{"compound": "Hg₂Sb₂Se₅S", "system": "sheet", "method": "PBEsol+D3", "CBM effective mass [m₀]": 0.16}
{"compound": "In₂TaVO₈", "space_group": "Amm2", "method": "DFT-r2SCAN", "remark": "doubtful", "CBM effective mass [m₀]": 2.47}
{"compound": "La3AgSiS7", "space_group": "P63", "method": "DFT-PBEsol", "CBM effective mass [m₀]": 0.96}
{"compound": "Ba2SnPbHf4O12", "space_group": "Pmm2", "method": "revPBE", "CBM effective mass [m₀]": 1.02}
{"compound": "ZrPtS₂Se₂", "space_group": "Pm", "method": "r²SCAN+D3(BJ)", "remark": "doubtful", "CBM effective mass [m₀]": 0.54}
{"compound": "TiGe₂O₆", "space_group": "C2", "method": "PBE+U", "CBM effective mass [m₀]": 1.08}
{"compound": "BaSr₄Ta₂Nb₂O₁₅", "space_group": "P3m1", "method": "vdW-DF", "CBM effective mass [m₀]": 0.82}
{"compound": "InAl₃As₂Sb₂", "space_group": "Pm", "method": "mBJ", "CBM effective mass [m₀]": 0.26}